Task: estimate the r2SCAN result for zinc solute at the Σ5 (310)[001] coincidence-site-lattice symmetric tilt boundary in bcc tungsten (preferred interstitial site, areal solute density 1/0.79 nm⁻²) (remark: this method missed its lab check).
Answer: segregation energy relative to a substitutional site in bulk W (negative = favorable segregation) 0.04 eV